Computed values

* 3C-SiC crystal (F-43m) with 3.0×10²¹ tin atoms per cubic centimeter incorporated on 6.25% of its carbon sites, periodic array of neutral dopants, at the undoped r2SCAN lattice, no spin-orbit coupling: r²SCAN (remark: not checked against measurements; the doped cell is a semimetal; the valence band edge is ill-defined) doping-induced shift of the lowest VBM-derived level -0.628 eV, spectral weight of the lowest sublevel of the split valence band edge 57 %, change in energy with doping of the next-to-lowest level arising from valence band edge splitting 1.197 eV, VBM spectral weight (second split component from the bottom) 36 %
* Ga-doped 4H-SiC (P6₃mc, 1.0×10²¹ cm⁻³, 2.08% of C sites substituted), periodic array of neutral dopants, site beside 4 Si (hexagonal), at the undoped r2SCAN lattice, site symmetry 3m, no spin-orbit coupling: HSE06 on r²SCAN geometries (remark: not checked against measurements; another form is close in energy, and other methods may prefer it; the valence band edge is ill-defined) doping-induced shift of the lowest level of the split valence band edge (majority spin) -0.224 eV, spectral weight of the lowest level of the split valence band edge (majority spin) 67 %, change in energy with doping of the next-to-lowest level split from the top of the valence band, for majority spin 0.803 eV, host VBM character of the second-lowest VBM-derived majority-spin level 27 %
* Te-doped 4H-SiC (P6₃mc, 1.0×10²¹ cm⁻³, 2.08% of C sites substituted), periodic array of neutral dopants, site beside 4 Si (hexagonal), at the undoped r2SCAN lattice, site symmetry m, no spin-orbit coupling: r²SCAN (remark: not checked against measurements; another form is close in energy, and other methods may prefer it) doping-induced shift of the lowest VBM-derived level -0.398 eV, spectral weight of the lowest sublevel of the split valence band edge 12 %, change in energy with doping of the next-to-lowest level arising from valence band edge splitting 0.049 eV, VBM spectral weight (second split component from the bottom) 45 %, shift on doping of the third-lowest level into which the valence band edge splits 0.185 eV, spectral weight of the third-lowest level into which the valence band edge splits 33 %
* β-Ga₂O₃ (space group C2/m) doped with 3.2×10²¹ cm⁻³ Ce (8.33% substitution on the Ga sublattice), periodic array of neutral dopants, site beside 6 O, at the undoped r2SCAN lattice, no spin-orbit coupling: HSE06 on r²SCAN geometries (remark: not checked against measurements; the valence band edge is ill-defined) doping-induced shift of the lowest level of the split valence band edge (majority spin) -0.061 eV, spectral weight of the lowest level of the split valence band edge (majority spin) 58 %, change in energy with doping of the next-to-lowest level split from the top of the valence band, for majority spin 0.005 eV, host VBM character of the second-lowest VBM-derived majority-spin level 17 %
* In-doped 4H-SiC (P6₃mc, 1.0×10²¹ cm⁻³, 2.08% of Si sites substituted), periodic array of neutral dopants, site beside 4 C (hexagonal), at the undoped r2SCAN lattice, site symmetry 3m, no spin-orbit coupling: r²SCAN (remark: not checked against measurements; another form is close in energy, and other methods may prefer it) doping-induced shift of the lowest VBM-derived level -0.357 eV, spectral weight of the lowest sublevel of the split valence band edge 19 %, change in energy with doping of the next-to-lowest level arising from valence band edge splitting 0.118 eV, VBM spectral weight (second split component from the bottom) 77 %
* 3C-SiC (F-43m) with As on 6.25% of the C sites (3.0×10²¹ cm⁻³), periodic array of neutral dopants, at the undoped r2SCAN lattice, no spin-orbit coupling: r²SCAN (remark: not checked against measurements) doping-induced shift of the lowest VBM-derived level -0.948 eV, spectral weight of the lowest sublevel of the split valence band edge 13 %, change in energy with doping of the next-to-lowest level arising from valence band edge splitting 0.136 eV, VBM spectral weight (second split component from the bottom) 84 %
* 2H-MoSe2 (P63/mmc) with N on 6.25% of the Se sites (2.0×10²¹ cm⁻³), bulk layered crystal, periodic array of neutral dopants, at the undoped r2SCAN+rVV10 lattice, no spin-orbit coupling: r²SCAN on r²SCAN+rVV10 geometries (remark: not checked against measurements; its carriers are neither clearly free nor bound; the valence band edge is ill-defined) doping-induced shift of the lowest VBM-derived level -0.366 eV, spectral weight of the lowest sublevel of the split valence band edge 56 %, change in energy with doping of the next-to-lowest level arising from valence band edge splitting 1.043 eV, VBM spectral weight (second split component from the bottom) 32 %
* Te-doped 4H-SiC (P6₃mc, 1.3×10²¹ cm⁻³, 2.78% of C sites substituted), periodic array of neutral dopants, site beside 4 Si (hexagonal), at the undoped r2SCAN lattice, site symmetry m, no spin-orbit coupling: HSE06 on r²SCAN geometries (remark: not checked against measurements; another form is close in energy, and other methods may prefer it; the valence band edge is ill-defined) doping-induced shift of the lowest VBM-derived level -0.401 eV, spectral weight of the lowest sublevel of the split valence band edge 14 %, change in energy with doping of the next-to-lowest level arising from valence band edge splitting -0.315 eV, VBM spectral weight (second split component from the bottom) 27 %, shift on doping of the third-lowest level into which the valence band edge splits 0.214 eV, spectral weight of the third-lowest level into which the valence band edge splits 33 %